When an individual Co adatom on top of the second pseudomorphic Co layer on Cu(111) is calculated with transition-state theory on r²SCAN+rVV10 with PBEsol's prefactor (remark: not checked against measurements; the added element's arrangement is assumed; only a scale, as the barrier is under 3 kT), the rate per path of hopping in the easiest direction (25 °C) is 1.9e+11 s⁻¹, the rate per path of hopping in the easiest direction (100 °C) is 3.3e+11 s⁻¹, the rate per path of hopping in the easiest direction (250 °C) is 6.1e+11 s⁻¹ and the rate per path of hopping in the easiest direction (400 °C) is 8.7e+11 s⁻¹.
When a single Cu adatom on Mo(110), with half a layer of O in threefold hollows (2×1) is calculated with transition-state theory on rev-vdW-DF2 with r²SCAN+rVV10's prefactor (remark: the same calculation in r2SCAN+rVV10 missed its lab check on barriers), the rate per path of hopping in the easiest direction (25 °C) is 1.5e+07 s⁻¹, the rate per path of hopping in the easiest direction (100 °C) is 1.6e+08 s⁻¹, the rate per path of hopping in the easiest direction (250 °C) is 2.4e+09 s⁻¹ and the rate per path of hopping in the easiest direction (400 °C) is 1.1e+10 s⁻¹.